Simulation summary

1. CaY3Sc4Te8 in R-3m: r²SCAN, for the best-conducting or the mean polarisation (remark: above a zero of ε1 at 2.03 eV that is too damped to count) lowest plasmon resonance energy (max-conductivity or avg. polarization) 16.05 eV
2. BaFe2N2 in C2/c: DFT-r2SCAN calculated density 5.88 g/cc, atomisation energy per atom 4.70 eV per atom
3. AgBiTi2O6 in Pmc21: optB86b-vdW calculated density 7.20 g/cc, signed distance to the hull of all other phases (positive above) 17 meV atom⁻¹
4. MoO3 in P21/c, temperature: 300: Boltzmann equation in PET-MAD, on a structure that the potential relaxed and DFT didn't directionally averaged lattice contribution to the thermal conductivity at 300 K (MLFF + BTE) 4.82 W/m-K, BTE-calculated κ_latt in the direction of easiest heat flow at 300 K (ML interatomic potential) 5.59 W/m-K, lowest directional lattice thermal conductivity at 300 K from the Boltzmann transport equation with a machine-learning interatomic potential 4.00 W/m-K, lattice thermal conductivity anisotropy ratio κ_max/κ_min at 300 K (BTE, machine-learned potential) 1.40, κL,avg (300 K, isotopically pure, BTE, MLIP) 4.85 W/m-K, mean relative phonon linewidth at 300 K (BTE, machine-learning potential) 2.02 %